LiBC in P63/mmc by HSE06 hybrid DFT -> calculated energy band gap 1.62 eV
SbI2F in P-1 by HSE06 hybrid DFT -> calculated energy band gap 2.85 eV